When the Ni-Ti compound NiTi in P31m, trigonal (under uniaxial strain of +2% in the [0001] direction, other dimensions fixed) is calculated with PBEsol (remark: doubtful: the average over energy may be far from the value at the Fermi level itself, and can even change the other way), the DOS within ~0.4 eV of EF is 1.177 states/eV per atom.
When HMgOF in Pmn2₁, orthorhombic is calculated with QSGW, the calculated minimum vertical band gap is 10.32 eV.
When the W-Ir-Co compound WIr₂Co in Cmcm, orthorhombic is calculated with MACE-MPA-0 (machine-learned potential), the arithmetic mean of the Voigt and Reuss shear moduli is 189.5 GPa, the modulus of elasticity (Hill average) is 484.8 GPa, the Poisson's ratio from the Hill-averaged bulk and shear moduli is 0.279, the aggregate compressional wave velocity VP is 5.715 km/s, the aggregate shear-wave velocity VS is 3.164 km/s and the Debye temperature ΘD from the average sound velocity is 438.0 K.
When IrN in F-43m is calculated with HSE06, the calculated bandgap is 0.00 eV.
When the sodium manganese iodide Na₂MnI₆ in Fm3̄m, cubic is calculated with optB86b-vdW, the magnetic moment per atom is 0.35 μB/atom.
When the lead manganese bismuth oxide Pb₃MnBi₂O₉ in P3̄m1, trigonal is calculated with HSEsol, the magnetic moment per atom is 0.22 μB/atom.
When ZnWO4 in P2/c (+1% uniaxial strain along [001]) is calculated with SevenNet-0 (machine-learned potential), the energy relative to the unstrained structure is 0.577 meV atom⁻¹ and the uniaxial stress (+ tensile, − compressive) is 1.615 GPa.
We ran HSE06 on ScAl₂CNO in R3̄m, rhombohedral and found that its calculated minimum vertical band gap is 1.955 eV.
We ran PET-OMat-S (machine-learned potential) on LaAsSb in P4/nmm, tetragonal and found that its ω_max(Γ) of the simulation cell is 141.1 cm-1.
We ran LDA on the Sc-Fe-Ga-Sn compound Sc₂FeGa₄Sn₂ in I4/mmm, tetragonal (biaxially strained by -0.75% in the (001) plane) and found that its energy relative to the unstrained structure is 1.130 meV atom⁻¹ and its average in-plane stress (σxx + σyy)/2 (tensile > 0) is -1.450 GPa.
When VGaF3 in Pm-3m is calculated with MS1, the average electron effective mass is 0.51 m_0.
We ran r2SCAN on Zr₂CoPtCu₂Al₂ in P4̄m2, tetragonal and found that its DOS within ~0.2 eV of EF is 0.620 states/eV per atom.
When the Co-Pd compound CoPd₂ in Cmcm, orthorhombic (++−− spin pattern) is calculated with OFR2, the DOS within ~0.4 eV of EF is 1.117 states/eV per atom, the max. atomic spin moment ms is 2.049 μ_B and the E − E(parallel-spin start) is 128.5 meV per Co atom.
When 2H-WSe2 in P63/mmc (+1.12% shear strain between [11-20] and [1-100]) is calculated with RS-DDH, the calculated bandgap is 1.40 eV. Experimentally, unstrained WSe2 (P63/mmc) has a band gap of 1.2 eV (indirect).
When the lithium tantalum ruthenium silicide LiTaRuSi in F4̄3m, cubic is calculated with LDA+SOC, the calculated minimum vertical band gap is 1.399 eV.
We ran r2SCAN on Sc3SbO3 in C2/m (remark: doubtful: it includes the strain energy of another functional's geometry) and found that its heat of formation is -3.01 eV atom⁻¹.
When the vanadium iridium nitride V₃IrN in Pm3̄m, cubic (same cell size and shape as Fe₃IrN) is calculated with HSE06, the calculated bandgap is 0.00 eV.
We ran TM on the aluminum gallium telluride AlGaTe₂ in Cm, monoclinic (under biaxial strain of +3% in the (001) plane, other dimensions fixed) and found that its hole effective mass mh* harmonically averaged over directions is 0.362 m_0.
When In₄Al₃P₂As₅ in R3m, rhombohedral is calculated with MS1 (remark: doubtful: it includes the strain energy of another functional's geometry), the heat of formation is -0.39 eV atom⁻¹.
When the hafnium titanium molybdenum nitride HfTiMo₂N₂ in Pm, monoclinic is calculated with MS-PBEl, the heat of formation is -0.79 eV atom⁻¹.
When SrMnGa3 in Pm-3m is calculated with r2SCAN, the arithmetic mean of the Voigt and Reuss shear moduli is 37.53 GPa, the modulus of elasticity (Hill average) is 92.54 GPa, the max. atomic spin moment ms is 2.426 μ_B, the Poisson's ratio from the Hill-averaged bulk and shear moduli is 0.233, the aggregate compressional wave velocity VP is 4.419 km/s and the aggregate shear-wave velocity VS is 2.607 km/s.
When C₉H₈INO₂S in P1̄, triclinic (external pressure of 3 GPa) is calculated with PET-MAD-S 1.6+D3(BJ) (machine-learned potential) (remark: without LO-TO splitting), the top zone-centre optical mode is 3170 cm-1.
When Heusler Co₂MnGa in Fm3̄m, cubic is calculated with r2SCAN, the DOS within ~0.2 eV of EF is 0.577 states/eV per atom, the mean Fermi speed is 2.310 10⁵ m/s, the degree of spin polarisation around EF is 29.06 % and the max. atomic spin moment ms is 2.840 μ_B. Measurements on it find an ordered moment of 3 μB (L21, for Mn).
When CBrN in P4/nmm, tetragonal is calculated with r²SCAN+D3(BJ), the average volume per atom is 22.6 Å^3/atom.
When Mg₂Cd₂SSe₂Te in Amm2, orthorhombic is calculated with PET-OMat-S (machine-learned potential) (remark: without LO-TO splitting), the top zone-centre optical mode is 302 cm-1.
We ran r2SCAN on the Co-Rh-Zn compound Co₄Rh₅Zn in P4/mmm, tetragonal and found that its density is 10.51 g/cm3, its mean nearest-neighbour (NN) spacing is 2.571 angstrom, its lattice constant a is 2.742 angstrom, its lattice parameter c is 17.15 angstrom and its mean Co-site bond distance (CN = 8) is 2.578 angstrom.
When the Sc-Fe-Tl-Sn compound Sc₂FeTl₄Sn₂ in I4/mmm, tetragonal is calculated with r2SCAN, the calculated bandgap is 0.00 eV.
We ran r2SCAN on the La-Ag-Al compound LaAg₄Al₂ in I4/mmm, tetragonal and found that its heat of formation is -0.27 eV atom⁻¹.
We ran LDA on the zirconium titanium nitride ZrTiN₂ in C2/m, monoclinic (remark: doubtful: it includes the strain energy of another functional's geometry) and found that its total-energy difference E − E(ordered C2) is -14.13 meV atom⁻¹.
When Nb in Im3̄m, cubic (-3% strain applied along the [001] axis) is calculated with WC, the DOS within ~0.2 eV of EF is 1.568 states/eV per atom and the mean Fermi speed is 5.356 10⁵ m/s.
When the Nb-In compound Nb₃In in P4/mmm, tetragonal is calculated with PBEsol, the c33 is 195.6 GPa, the c44 is 69.59 GPa, the Poisson's ratio from the Hill-averaged bulk and shear moduli is 0.325, the aggregate compressional wave velocity VP is 5.161 km/s, the aggregate shear-wave velocity VS is 2.629 km/s and the Debye temperature ΘD from the average sound velocity is 332.6 K.
We ran PET-OMat-S (machine-learned potential) on Na2InBiCl6 in R3 and found that its heat of formation is -1.47 eV atom⁻¹.